First-principles data

compound  space group  method  inverse range of the screening [Å⁻¹]
sphalerite ZnSe  -  a fit to the RPA's screening (on r²SCAN's bands)  1.23
Li₄CuGaSe₄  No. 11  a fit to the RPA's screening (on r²SCAN's bands)  1.19
Bi₄O₅F₂  No. 4  a fit to the RPA's screening (on r²SCAN's bands)  1.25
WTeS  Pnnm  a fit to the RPA's screening (on r²SCAN's bands)  1.33
BiAuS₂  No. 152  a fit to the RPA's screening (on r²SCAN's bands)  1.25
P₂O₃  No. 4  a fit to the RPA's screening (on r²SCAN's bands)  1.30
Cs₂AgYCl₆  No. 225  a fit to the RPA's screening (on r²SCAN's bands)  1.26
BTe  No. 194  a fit to the RPA's screening (on r²SCAN's bands)  1.25
Sr₂Cd₂P₂Se  No. 166  a fit to the RPA's screening (on r²SCAN's bands)  1.22
Lu₂Sc₂O₄(OH)₂Se  No. 166  a fit to the RPA's screening (on r²SCAN's bands)  1.40
K₂CdTe₂  No. 72  a fit to the RPA's screening (on r²SCAN's bands)  1.10
Si₃As₂H₆  No. 199  a fit to the RPA's screening (on r²SCAN's bands)  1.01